LAK on r2SCAN geometries run on Si-doped InAs (F-43m, 6.6×10²⁰ cm⁻³, 3.7% of In sites substituted), ordered neutral dopants, r2SCAN+rVV10 lattice parameters of the pristine host, spin-orbit coupling neglected (remark: the same calculation in HSE06 missed its lab check) finished: calculated change in the band gap (undoped host with as many electrons in jellium) = -0.008 eV
LAK on r2SCAN geometries run on Si3Ge (P-4m2) at a substitutional Bi doping level of 1.5×10²¹/cm³ (12.5% of Ge positions), ordered alloy, neutral dopants in a periodic supercell, undoped r2SCAN lattice parameters, without SOC (remark: the same calculation in HSE06 missed its lab check) finished: calculated change in the band gap (undoped host with as many electrons in jellium) = 0.001 eV